compound & space group & functional & result \\
\hline
Pd$_3$SeS$_3$Cl$_2$ & Cm & r2SCAN+rVV10 & energy relative to competing phases 33 meV/atom \\
Ca2BC2N2(CN) & P1 & r2SCAN+rVV10 & energy relative to competing phases 549 meV/atom \\
CaYO$_2$(NO$_2$) & Cmm2 & DFT-HSE06 & energy relative to competing phases 134 meV/atom \\
ThMnNi$_4$ & Cmmm & DFT-r2SCAN & energy relative to competing phases -16 meV/atom; D(E$_F$) 0.48 per eV per atom \\